DFT results

- AlN, interstitial Sn diffusion, q = 0: RPA+ on HSE06's orbitals (remark: r2SCAN's barrier changed by +0.33 eV from the smaller supercell to the larger, so it may not be converged in the cell's size; r2SCAN's value in the smaller cell, where this and the later corrections are taken, differs from the larger cell's by 0.35 eV; this method missed its lab check) ΔE_m for migration in the (0 0 1) plane 1.42 eV
- W0.111Mo0.889Se2 in P6_3/mmc, hexagonal, configurationally random alloy: HSE06 hybrid DFT band gap from the valence band maximum to the conduction band edge at K 1.56 eV